First-principles data

Compound & Symmetry & System & Functional & Seebeck coefficient at 300 K and a hole concentration of 10¹⁹ cm⁻³ in the constant relaxation time approximation [uV/K] & Hole conductivity effective mass at 300 K and a carrier concentration of 10¹⁹ cm⁻³ [m_0] & p-type complexity factor N$_v$*K* at 300 K and p = 10¹⁹ cm⁻³ & Maximum p-type power factor at 300 K (τ = 10 fs) [μW/(cm K²)] & Maximum p-type power factor along the best axis at 300 K (τ = 10 fs) [μW/(cm K²)] & Best-to-worst-axis S²σ ratio at 300 K, at the hole concentration that maximizes the best-axis S²σ \\
\hline
tetragonal MgAl$_2$GeN$_4$ & I$\bar{4}$2m, no. 121 & temperature: 300, bands: hse06, doping: 19 & Boltzmann transport at a constant relaxation time (r2SCAN's bands fitted to HSE06's, with spin-orbit coupling) & 532 & 1.76 & 6.8 & 41.2 & 47.6 & 1.2 \\
Tl3AgTe2 & P21/c & temperature: 300, bands: hse06, doping: 19 & Boltzmann transport at a constant relaxation time (r2SCAN's bands fitted to HSE06's, with spin-orbit coupling) & 337 & 0.81 & 2.2 & 8.6 & 10.5 & 1.6 \\
orthorhombic CeBa$_{3}$Se$_{7}$ & Imm2, #44 & temperature: 300, bands: hse06, doping: 19 & Boltzmann transport at a constant relaxation time (r2SCAN's bands fitted to HSE06's, with spin-orbit coupling) & 451 & 2.28 & 1.8 & 9.9 & 15.9 & 5.3 \\
trigonal In$_4$Sb$_2$S$_9$ & P$\bar{3}$c1, no. 165 & temperature: 300, bands: hse06, doping: 19 & Boltzmann transport at a constant relaxation time (r2SCAN's bands fitted to HSE06's, with spin-orbit coupling) & 463 & 1.11 & 6.0 & 21.8 & 43.3 & 3.9 \\
rhombohedral BiSb$_3$Te$_6$ & R3m, no. 160 & temperature: 300, bands: hse06, doping: 19 & Boltzmann transport at a constant relaxation time (r2SCAN's bands fitted to HSE06's, with spin-orbit coupling) & 253 & 0.16 & 9.0 & 15.8 & 18.3 & 1.7 \\